According to r²SCAN, calcium on the cobalt site in cubic Laves phase TiCo₂ (1 out of 16) has a density of states N(E) averaged over approximately EF ± 0.4 eV of 1.347 states/eV per atom.
At the PBEsol level, the (001) surface of Co2SnGe (P21/c) (13.4 Å film) shows a density of states N(E) averaged over approximately EF ± 0.2 eV of 0.835 states/eV per atom.
According to r²SCAN, SnGe₂ (001) (I4₁/amd) (slab thickness 18.0 Å, H-passivated) has an EA of 4.27 eV.
At the r²SCAN level, iron on the indium site (site 2 of 4) in In₄NAs₃ (P2₁) (1 out of 16) (remark: doubtful: the moment doesn't fit the electron count, so bands are partly filled on this k-mesh) shows a total magnetic moment per cell of 3.153 μB and a largest atomic spin magnetic moment of 3.100 μB.
At the r²SCAN level, Ba₂In (010) (Pnma) (11.7 Å thick film) shows a mean NN distance of 3.500 Å, a vertical distance between the film's topmost and bottommost nuclei of 9.328 Å and a separation of the closest pair of atoms of 3.461 Å.
According to HSE06, Heusler ZrNi₂Ga (110) (Fm3̄m) (8.5 Å thick film) (remark: doubtful: it includes the strain energy of another functional's geometry) has a specific surface energy of 1.65 J m⁻².
According to r2SCAN+D3(BJ)-ATM, a sheet of AsS₂ (C2) (thickness 1 layer) has an EA of 3.39 eV.
According to r²SCAN, cadmium on the indium site in InAl₅PAs₅ (P3m1) (1 out of 4) (remark: doubtful: the moment doesn't fit the electron count, so bands are partly filled on this k-mesh) has a total magnetic moment per cell of 0.556 μB and a largest atomic spin magnetic moment of 0.092 μB.
According to r2SCAN+rVV10, neutral antisite scandium on the aluminum sublattice (6-fold site) in Sc₃CoAl₅ (Amm2) (36-atom supercell, referenced to the pure elements) has a defect formation energy of 0.95 eV.
According to PBEsol, Rh₄Co (112̄0) (R3̄m) (6.6 Å thick film) has a specific surface energy of 2.78 J m⁻².
According to GW (G0W0@r2SCAN), a sheet of AuInTe₂ (Pccm) (thickness 1 layer) has a calculated Eg of 3.42 eV.
According to PBEsol, a neutral Al vacancy (10-fold site) in SrNi2Al9 (P6/mmm) (24-atom cell) has a density of states N(E) averaged over approximately EF ± 0.4 eV of 0.295 states/eV per atom.